At the Tersoff (force field) level, Ge$_{3}$Si (C2/m, no. 12) (-3% equibiaxial strain in (001), other strain components zero) (remark: without LO-TO splitting) shows a top zone-centre optical mode of 542 cm^-1. At the MACE-MPA-0 (machine-learned potential) level, Y$_{4}$PO$_{4}$I (C2/m, no. 12) (remark: without LO-TO splitting) shows a top zone-centre optical mode of 531 cm^-1.